Calculated properties

| formula | case | method | remark | initial-state ΔBE(O 1s) vs. the O mean in the defect-free film [eV] | initial-state chemical shift of the O 1s XPS binding energy from the same atom's defect-free value [eV] |
|---|---|---|---|---|---|
| underdense amorphous InGaZnO4 of density 5.24 g/cm³ | O atom (bonded to 2 In and 1 Ga; 3.88 Å from the defect) at interstitial H (charge -1; as H on metal; nearest metals In at 1.8 Å, In at 1.9 Å, Zn at 2.8 Å, Zn at 3.0 Å and Zn at 3.3 Å) | r2SCAN | not checked against measurements; a learned potential made the glass; usually not the lowest form at this charge; includes a lasting rearrangement of the glass; without the cell's charged background, about 0.2 eV higher per unit of positive charge; with the core hole its sign may differ | -0.43 | 0.30 |
| amorphous oxide with a metal composition of In:Ga:Zn = 1:3:6 | O atom (neighbours Ga at 1.84 Å (which has 4 O), Zn at 2.04 Å (4 O), Zn at 2.06 Å (4 O), In at 2.20 Å (6 O); 3.68 Å from the defect) at an O vacancy (charge +2; the missing O was bonded to 2 In, 1 Ga and 1 Zn; nearest metals In at 2.0 Å, Zn at 2.2 Å, Ga at 2.3 Å, In at 2.7 Å and Zn at 3.3 Å) | r2SCAN | not checked against measurements; a learned potential made the glass; includes a lasting rearrangement of the glass; without the cell's charged background, about 0.2 eV higher per unit of positive charge; with the core hole its sign may differ | 0.33 | 0.80 |
| amorphous oxide with a metal composition of In:Ga:Zn = 1:4:1 | O atom (bonded to 3 Ga; 3.57 Å from the defect) at interstitial H (charge +1; as a hydroxyl; nearest metals In at 2.4 Å, Ga at 2.5 Å, Ga at 2.6 Å, Ga at 2.8 Å and Ga at 3.0 Å) | r2SCAN | not checked against measurements; a learned potential made the glass; without the cell's charged background, about 0.2 eV higher per unit of positive charge; with the core hole its sign may differ | -0.49 | 0.07 |
| amorphous oxide with a metal composition of In:Ga:Zn = 3:1:2 | O atom (bonded to 2 Ga and 2 Zn; 3.07 Å from the defect) at interstitial H (charge -1; as H on metal; nearest metals Zn at 1.7 Å, Zn at 1.7 Å, In at 3.0 Å, In at 3.2 Å and Ga at 3.3 Å) | r2SCAN | not checked against measurements; a learned potential made the glass; the structure isn't a minimum in HSE06; usually not the lowest form at this charge; includes a lasting rearrangement of the glass; without the cell's charged background, about 0.2 eV higher per unit of positive charge; with the core hole its sign may differ | 0.28 | -0.14 |
| amorphous InZnO_x (In/Zn = 1/2) | O atom (bonded to 3 In and 1 Zn; 3.88 Å from the defect) at interstitial H (charge -1; as H on metal; nearest metals Zn at 1.5 Å, In at 2.2 Å, Zn at 2.5 Å, In at 2.6 Å and Zn at 2.8 Å) | r2SCAN | not checked against measurements; a learned potential made the glass; usually not the lowest form at this charge; includes a lasting rearrangement of the glass; without the cell's charged background, about 0.2 eV higher per unit of positive charge; with the core hole its sign may differ | -0.40 | 0.00 |
| amorphous oxide with a metal composition of In:Ga:Zn = 1:2:1 | O atom (bonded to 2 In and 2 Zn; 3.10 Å from the defect) at an O vacancy holding one H (charge -1; as H on metal; the missing O was bonded to 1 In, 1 Ga and 1 Zn; nearest metals In at 2.0 Å, Zn at 2.1 Å, Ga at 2.6 Å, Ga at 3.2 Å and Zn at 3.5 Å) | r2SCAN | not checked against measurements; a learned potential made the glass; metals trap two of the electrons, and in HSE06 such forms are almost never as stable as charge +1; includes a lasting rearrangement of the glass; without the cell's charged background, about 0.2 eV higher per unit of positive charge; with the core hole its sign may differ | 0.07 | 0.01 |
| amorphous InZnO_x (In/Zn = 1/1) | O atom (bonded to 2 In and 2 Zn; to 2 In and 3 Zn without the defect; 2.45 Å from the defect) at interstitial H (charge -1; as H on metal; nearest metals Zn at 1.7 Å, In at 1.8 Å, Zn at 2.5 Å, In at 2.8 Å and Zn at 3.3 Å) | r2SCAN | not checked against measurements; a learned potential made the glass; usually not the lowest form at this charge; without the cell's charged background, about 0.2 eV higher per unit of positive charge; with the core hole its sign may differ | 0.10 | 0.01 |
| amorphous oxide with a metal composition of In:Ga:Zn = 1:1:2 | O atom (bonded to 1 In, 1 Ga and 1 Zn; 2.81 Å from the defect) at interstitial H (charge +1; as a hydroxyl; nearest metals Zn at 2.5 Å, Zn at 2.6 Å, In at 2.8 Å, Zn at 2.8 Å and Zn at 2.9 Å) | r2SCAN | not checked against measurements; a learned potential made the glass; without the cell's charged background, about 0.2 eV higher per unit of positive charge; with the core hole its sign may differ | -0.30 | -0.04 |